| Formula | Space group | Method | Result |
|---|---|---|---|
| Sc9Mg5Ni4 | P4/mmm | r²SCAN | interband ε2 (3 eV) 10; interband ε2 (5 eV) 6.5 |
| Au6Ba2CuSi | R-3m | r²SCAN | wavelength (dip in reflectance) 560 nm; reflectance (dip in reflectance) 46 % |